First-principles data

At the DFT-r2SCAN level, LaMgGa (Pnma, orthorhombic) shows a wavelength at the reflectance minimum of 650 nm and a reflectance at the dip minimum of 55 %.
According to DFT-r2SCAN, Bi2CuVO7 (P-1, triclinic) has a second-order elastic constant C45 of 2.1 GPa, a second-order elastic constant C46 of 12.1 GPa and a second-order elastic constant C56 of -0.2 GPa.